DFT results

When V_As defect in the interface region of HfO2 on GaAs(110) (at 5.0 Å into GaAs off interface 1, the GaAs (110) upper face bordering HfO2, with bonds to 4 Ga) is calculated with TASK (remark: one site in one model; the same calculation in HSE06 missed its lab check), the thermodynamic charge transition level ε(+1/-1) referenced to the GaAs valence band maximum is 0.66 eV.